Calculated properties

We ran r2SCAN+rVV10 on the reaction O-SiMe3* + ZnEt2 → O-ZnEt* + SiMe3Et (inhibitor's displacement; following O-H* + SiMe3(NMe2) → O-SiMe3* + HNMe2; the grafted Si is bonded to one O of the surface) on hydroxylated (101) surface of α-cristobalite SiO₂, 4.9 OH nm⁻², all single silanols (in-plane supercell area 1.63 nm²) and found that its length of the new Zn-O bond in the product is 1.80 Å.
We ran r2SCAN+rVV10 on the reaction O-ZnEt* + H2O → O-Zn(OH)* + C2H6 (co-reactant's ligand exchange; following O-H* + ZnEt2 → O-ZnEt* + C2H6; the grafted Zn is bonded to two O of the surface) on amorphous InGaZnO₄ with an areal OH density of 6.9 groups/nm² (in-plane supercell area 1.16 nm²) (remark: one patch of a glass that a learned potential made) and found that its length of the new Zn-O bond in the product is 1.88 Å and its length of the new H-O bond in the product is 0.97 Å.
When the reaction O-H* + O-ZnEt* → (O)2Zn* + C2H6 (later ligand exchange; following O-H* + ZnEt2 → O-ZnEt* + C2H6; the grafted Zn is bonded to one O and two OH of the surface) on hydroxylated α-Al2O3(0001), with 15.3 bridging OH per nm² (1.37 nm² cell) is calculated with r2SCAN+rVV10, the length of the new Zn-O bond in the product is 1.81 Å.